First-principles data

With DFT (PBEsol), we obtain for CdTiTeO6 (space group P-31c) a mean electron mass of 0.51 electron masses.
Calculations on strontium lead bismuth oxide (SrPbBi4O8) (space group Cm) with HSE06+D3 yield a calculated smallest direct gap of 3.425 eV.